According to B2GP-PLYP-D3(BJ)//ωB97X-D3(BJ), the gas-phase dissociation InBr3(SMe2) → InBr3 + Me2S (remark: not checked against measurements) has a bond dissociation energy (BDE) at 0 K of 1.17 eV.
According to HSE06 on r²SCAN geometries, an O atom (bonded to 3 Ga; 3.11 Å from the defect) at an O vacancy (charge 0; the missing O was bonded to 3 Ga; nearest metals Ga at 1.5 Å, Ga at 1.6 Å, Ga at 2.2 Å, Ga at 3.5 Å and Ga at 3.9 Å) in In-Ga-O in the amorphous phase (In:Ga at. ratio 1:5) (remark: such values missed their lab check; a learned potential made the glass) has a nuclear quadrupole coupling constant C_Q of ¹⁷O of -5.14 MHz.
According to PBE0-D3(BJ), gaseous As(vinyl)Cl2 has a dipole moment of the molecule, μ of 2.95 D, an energy of the highest occupied molecular orbital of -7.89 eV, a calculated frontier orbital energy gap of 6.22 eV, a ZPE of 118.0 kJ/mol, a standard entropy S° at 298 K of 358 J/(mol K) and a harmonic ν̃ of the most intense IR band of 384 cm⁻¹.
According to LAK with a full core hole on r²SCAN geometries, an O atom (neighbours Ga at 1.88 Å (which has 4 O), Zn at 2.06 Å (6 O), Ga at 2.15 Å (5 O), In at 2.18 Å (5 O)) in am-InGaZnO4 (quenched sample no. 7, free of defects, convolved with a 1 eV broadening function, energies calibrated on the observed peak of ZnO) (remark: such values missed their lab check; a learned potential made the glass) has an oxygen K-edge XAS onset (0.25 Mb cross-section threshold) of 531.90 eV, a center of mass of the O K-edge XAS spectrum between 528 and 548 eV of 538.70 eV, an O K-edge XANES peak energy (peak 1 of 3) of 533.5 eV, a photon energy of O K-edge absorption peak 2 of 3 of 537.1 eV and an energy position of peak 3 of 3 in the O K-edge absorption spectrum of 539.4 eV.
According to DFT (r2SCAN), defect complex of an oxygen vacancy and an added hydrogen atom near the a-SiO2/a-InGaZnO4 heterointerface (0.7 angstroms inside the InGaZnO4 (amorphous) from interface 2) (remark: one site in one model; a lower structure may be missing; the passivant doesn't stay bonded at the defect; includes a wider rearrangement of the stack; its depth differs with its charge; not checked against measurements) has a reaction energy of passivation with H2 as the atomic reservoir, EF at midgap of amorphous InGaZnO4 (negative if exothermic) of -1.54 eV.
According to DFT (r2SCAN), Cl on O's site in amorphous In-Ga-Zn oxide (In:Ga:Zn = 2:3:1) (Fermi level at the conduction band minimum, against ½Cl2 and ½O2) (remark: a learned potential made the glass; not checked against measurements) has a site-to-site standard deviation of the formation energy in charge state +1 of 0.41 eV.
At the r²SCAN molecular dynamics level, the recoil ejection of SiF from the surface of dimerized Si(100) (2×1) carrying 1.7 F atoms/nm² on former H sites of an adlayer of one H per dimer atom (1.18 nm² cell, 0 K, one simulation of a 8.683 eV kick along the outward normal to the whole SiF unit, which is anchored by 3 Si-Si bonds and whose Si sits 1.51 Å below the top atom) shows a potential energy change at 8.8 fs of 0.97 eV, a potential energy change at 19.3 fs of 3.01 eV, a potential energy change at 29.8 fs of 4.54 eV, a potential energy change at 44.8 fs of 5.42 eV, a potential energy change at 61.3 fs of 5.71 eV and a potential energy change at 79.3 fs of 6.34 eV.
According to PBEsol on HSE06 geometries, an aluminum-on-nitrogen antisite defect in 2H-AlN (charge -1, spin 1/2, about Cs symmetry, nucleus: Al with 4 N at 1.86 to 1.90 Å, 4.84 Å from the atom with the most spin, mean of 2 alike) has a ²⁷Al quadrupolar coupling constant of 2.67 MHz and a Voronoi spin population of the atom of 0.008 electrons.
According to DFT (r2SCAN), interstitially incorporated Cu in amorphous Ta50N32O18 (seeded in the largest open-volume sites and relaxed, site-averaged) (remark: a learned potential made the glass) has a Cu Bader charge at the local minimum of 0.17 e, a V_Bader(Cu) at the energy minimum of 12.8 Å³, a Cu magnetic moment at the energy minimum of 0.0 μB and a relaxed NN distance around Cu of 2.03 Å.
According to DFT (LDA), Gd-doped wurtzite GaN with Gd on 16.7% of cation sites ((0001) film, biaxial strain ε = +2%, one Ga40Gd8N48 quasirandom cell, no domain walls) (remark: not checked against measurements) has a piezoelectric constant e33 of 1.69 C/m², a piezoelectric constant e31 of -0.46 C/m², a piezoelectric constant e15 of -0.24 C/m² and an e31,f of -1.14 C/m².
According to DD-PBE0 + transition-state theory with r²SCAN prefactors, interstitial H in amorphous In-Ga oxide (In:Ga = 1:2) (remark: a learned potential made the glass; the activation energy is too high, to judge by measurements) has a σEa of the defect diffusion coefficient over samples, charge +1, 100 to 400 °C of 0.18 eV.
At the harmonic transition-state theory on r²SCAN+rVV10//rev-vdW-DF2 level, the reaction of adsorbed H2O with adsorbed Cl to form adsorbed HCl and adsorbed OH on the Si-terminated (112) surface of WSi2 in the tetragonal structure (remark: the same calculation in rev-vdW-DF2 missed its lab check on barriers) shows a log10(k_rev/s⁻¹) at 300 °C, per site at unit coverages of 12.2.
According to DLPNO-CCSD(T)/CBS//B3LYP-D4 plus ωB97M-V/SMD solvation, Si–O bond cleavage in Si(OSiH3)(OH)F-OSiH3 (a cluster model of SiO2) by HF together with H3O⁺ in aqueous solution (associative reaction path, 1 M etchant as a preformed complex, 3 added explicit waters) (remark: this method missed its lab check; the change with temperature is unreliable) has a log10 of the pseudo-first-order Eyring rate constant per bond in s⁻¹ at 80 °C and 1 mol/L preassociated etchant of 2.0.
According to harmonic transition-state theory on r²SCAN+rVV10//rev-vdW-DF2, the reaction Al(iPr-amd)(CH3)* → Al(iPr-amd)* + CH3* on Al/Ni-terminated NiAl(110) (iPr-amd: N,N'-diisopropylacetamidinate) (remark: the same calculation in rev-vdW-DF2 missed its lab check on barriers) has a lg(k_fwd/s⁻¹) at 200 °C of 7.2, a lg(k_fwd/s⁻¹) at 300 °C of 8.3, a lg(k_fwd/s⁻¹) at 400 °C of 9.1 and a log10(k_rev/s⁻¹) at 300 °C, per site at unit coverages of 9.0.
According to optB88-vdW//rev-vdW-DF2, CH3CH2OH* + Br* → CH3CH2O* + HBr* on W(110) (remark: the same calculation in rev-vdW-DF2 missed its lab check) has an E_act vs. separately adsorbed reactants of 1.24 eV.
According to DFT (r2SCAN), an oxygen vacancy paired with a nitrogen-on-oxygen substitution in monoclinic HfO2 in P2_1/c, #14 (charge -1, on the O site with 4 Hf at 2.14 to 2.25 Å, atom: Hf with 5 O at 2.06 to 2.23 Å and 1 N at 2.14 Å, 2.1 Å from the defect) has a QTAIM atomic charge of Hf in the ground state of 2.36 e and a change in Hf Bader charge relative to the perfect crystal of -0.29 e.
According to harmonic transition-state theory on rev-vdW-DF2, the reaction Ir(MeCp)(chd)* → Ir(cyclo[CH2CHCHCHCHCH])(MeCp)* + H* on Ir(111) precovered with 5.0 O per nm² (1.61 nm² cell, chd: 1,3-cyclohexadiene) (remark: this method missed its lab check on clean surfaces' barriers; any barrier to entering the layer is left out; may be too fast, as any rise to the separated fragments isn't counted) has a log₁₀ of the reaction probability per gas-surface collision at 300 °C, without blocking by the layer of 0.0.
At the harmonic transition-state theory on optB88-vdW//rev-vdW-DF2 level, the reaction Mo((CH3)3CN)2Cl2* + AlH3* → Mo((CH3)3CN)2Cl* + AlH3Cl* on Mo(110) (remark: the same calculation in rev-vdW-DF2 missed its lab check on barriers; a bond is so stretched that an adsorbate may be little more than its pieces; a lower path, on which other bonds change too, may exist; a lower minimum than the products' lies just after the saddle; the barrier may be far too high, as the path may not begin at the reactant's lowest pose) shows a log10(k_rev/s⁻¹) at 300 °C, per site at unit coverages of 8.1.
At the PBEsol on HSE06 geometries level, a nitrogen-on-oxygen substitution paired with a carbon-on-aluminum substitution in α-Al2O3 in R-3c, #167 (charge +1, spin 1/2, about C1 symmetry, nucleus: Al with 5 O at 1.76 to 2.06 Å and 1 N at 2.13 Å, 2.13 Å from the atom with the most spin) (remark: this charge is never the stable one; the isotropic part lacks core polarization) shows a ²⁷Al isotropic hyperfine coupling constant of -8.66 MHz and a ²⁷Al dipolar hyperfine coupling b (A∥ = a_iso + 2b) of 0.49 MHz.
At the scalar-relativistic Hartree-Fock level, an isolated pair of neutral Li and Xe atoms (lowest electronic state found, relative to the separate atoms) (remark: not checked against measurements) shows an E_int at R = 0.8 Å of 99.84 eV, an E_int at R = 0.9 Å of 67.99 eV, an E_int at R = 1 Å of 48.09 eV, an E_int at R = 1.1 Å of 34.85 eV, an E_int at R = 1.2 Å of 25.51 eV and an E_int at R = 1.3 Å of 18.67 eV.
According to DLPNO-CCSD(T)/CBS//B3LYP-D4 plus ωB97M-V/SMD solvation, the cleavage of the Si–F bond in the Si(SiH3)3–F cluster model of halogen-etched silicon by OH⁻ in aqueous solution (2 additional explicit water molecules, 1 M etchant, associative mechanism) (remark: this method missed its lab check; the change with temperature is unreliable; rough, as its top isn't a saddle) has a base-10 logarithm of the per-bond Eyring rate in s⁻¹ at 80 °C and an etchant concentration of 1 mol L⁻¹ of 6.1.
According to LDA on r²SCAN+rVV10 geometries, tetragonal (P4mm) BaTiO3(001) sandwiched between RuO2-terminated SrRuO3(001) electrodes under short-circuit conditions (17 cation planes thick, ending in BaO, cubic perovskite SrRuO3 strained to fit the film, abrupt single-domain model, with Pb in place of all the outermost cations at its top interface, polarized toward the top interface) (remark: the same calculation in HSE06 missed its lab check; sensitive to spin; a band edge may be pinned at the Fermi level) has an EC − EF at the interface that the polarisation points away from of 0.75 eV, a Φn (P pointing toward the interface) of 0.09 eV, a p-type SBH (polarization away from the interface) of 1.01 eV and a Schottky barrier for holes ΦBp (P toward the contact) of 1.67 eV.
According to scalar-relativistic r²SCAN, a single gas-phase pair of neutral Rb and Mo atoms (most stable electronic state found, plus sign indicates excess positive charge on the Mo side) has a dipole moment function μ(R) at R = 0.8 Å of -0.39 D, a dipole moment function μ(R) at R = 0.9 Å of -0.42 D, a dipole moment function μ(R) at R = 1 Å of -0.92 D, a dipole moment function μ(R) at R = 1.1 Å of -0.40 D, a dipole moment function μ(R) at R = 1.2 Å of 0.08 D and a dipole moment function μ(R) at R = 1.3 Å of 0.13 D.
At the ωB97X-D3(BJ) level, gaseous SiHF2Br (name: bromodifluorosilane) shows a Hirshfeld atomic charge of Si of 0.49 e, a Hirshfeld atomic charge of H of -0.05 e, a Hirshfeld charge on each F atom of -0.18 e and a Hirshfeld atomic charge of Br of -0.07 e.
At the ωB97M-V//ωB97X-D3(BJ) level, the gas-phase dissociation Ni(CO)2(thf)⁺ → Ni(CO)2⁺ + THF (thf: tetrahydrofuran) (remark: not checked against measurements; the double hybrid and the other functionals disagree) shows a dissociation energy at 0 K of 1.80 eV.
According to hybrid DFT (HSE06), a substitutional magnesium dopant in α-Ge (remark: an unsure finite-size correction; spin-orbit coupling matters here, and is left out; may be too deep; a charge may not be stable; this method missed its lab check) has an acceptor ionization energy (0/-) of 0.18 eV, a (0/-) CTL below the CBM of 0.57 eV, a (-/2-) CTL above the VBM of 0.41 eV and a (-/2-) CTL below the CBM of 0.35 eV. Measurements on Ge (Fd-3m) find a defect level above the valence band of 35.83 meV (for Mg, neutral acceptor, ground state, derived from excitation line positions, infrared excitation spectrum) and a defect level above the valence band of 35.85 meV (for Mg, neutral double acceptor, optical absorption and/or photoconductivity).
According to DFT (LDA), the orthorhombic antipolar polymorph of Hf0.5Zr0.5O2 with Pbca symmetry (epitaxially strained to the (001) plane of the polar phase at +1% biaxial strain, in its own lowest-energy orientation, single Hf16Zr16O64 SQS) (remark: not checked against measurements) has a smallest pseudocubic lattice constant of 4.930 Å, an intermediate pseudocubic lattice parameter of 5.047 Å and a maximum pseudocubic lattice parameter of 5.250 Å.
According to DFT (r2SCAN), amorphous indium zinc oxide (1:2 In:Zn) with one O replaced by N (O site, defect-free cell: d(O–Zn) = 2.00, 2.09 Å, d(O–In) = 2.08, 2.09 Å) (remark: a learned potential made the glass; not checked against measurements, and a related check on crystals missed; the RPA puts such levels lower in energy; one site in one model; may include the glass's own relaxation) has a (+/-) CTL below the CBM of 0.18 eV.
At the LAK level, CaCu5-type YCu5 (remark: not checked against measurements) shows a ρλ along the a axis at constant λ of 13.4 ×10⁻¹⁶ Ω m², a ρ₀λ product along c (constant mean free path approximation) of 6.12 ×10⁻¹⁶ Ω m² and a direction-averaged ρ₀λ product (constant mean free path approximation) of 9.60 ×10⁻¹⁶ Ω m².
According to ωB97X-D3(BJ), the post-reaction complex in the gas-phase reaction of Si(OCH3)3(CH2CH2CH3) with SiF(OSiH3)3 to give SiF(OCH3)2(CH2CH2CH3) and Si(OCH3)(OSiH3)3 (singlet; second reactant: a molecular model of a fluoride; surface modeled: silica) has an entropy with respect to the infinitely separated reactants (298 K, 1 bar) of -189.8 J/(mol K) and a sum of Hirshfeld charges on the atoms of the first reactant of 0.11 e.
At the scalar-relativistic r²SCAN level, a single gas-phase pair of neutral C and Tc atoms (lowest-energy electronic state found) shows an energy gap between the two lowest electronic configurations found at 0.15 Å of 0.60 eV, an energy gap between the two lowest electronic configurations found at 0.2 Å of 0.79 eV, an energy gap between the two lowest electronic configurations found at 0.8 Å of 0.28 eV, an energy gap between the two lowest electronic configurations found at 1 Å of 0.73 eV, an energy gap between the two lowest electronic configurations found at 1.1 Å of 0.01 eV and an energy gap between the two lowest electronic configurations found at 1.2 Å of 0.06 eV.
At the DFT (r2SCAN) level, a Zn atom (bonded to 4 O; 3.85 Å from the defect) at interstitial H (charge -1; as a hydroxyl; nearest metals Zn at 2.4 Å, Ga at 2.4 Å, Ga at 2.9 Å, Ga at 3.1 Å and Ga at 3.6 Å) in amorphous Ga-Zn oxide (Ga:Zn = 5:1) (remark: such values missed their lab check; a learned potential made the glass; metals trap two of the electrons, and in HSE06 such forms are almost never as stable as charge +1; includes a lasting rearrangement of the glass) shows a ⁶⁷Zn quadrupole coupling C_Q (eQV_zz/h) of -20.0 MHz and an asymmetry parameter of the nuclear quadrupole interaction of 0.70.